Computed values

Q: What does DFT (r2SCAN) give for an In atom (bonded to 5 O; 3.93 Å from the defect) at interstitial H (charge +1; as a hydroxyl; nearest metals Ga at 2.5 Å, In at 2.6 Å, In at 2.8 Å, Zn at 2.8 Å and Ga at 2.8 Å) in amorphous-phase InGaZnO4 (remark: such values missed their lab check, which had only other elements; a learned potential made the glass)?
A: The quadrupole coupling C_Q of ¹¹⁵In is 443 MHz and the field-gradient asymmetry η is 0.23.